{"formula": "MnFe4SiB2", "sg": "I4/mcm, #140", "xc": "r2SCAN meta-GGA", "calculated density [g/cm3]": 6.90, "energy above the convex hull of competing phases [meV per atom]": 31, "crystal binding energy relative to isolated atoms [eV atom⁻¹]": 5.15, "density of states at the Fermi level [per eV per atom]": 0.49}
{"formula": "TlZrTe2", "sg": "P-3m1", "case": "(0001) surface", "xc": "r2SCAN meta-GGA", "work function [eV]": 2.95}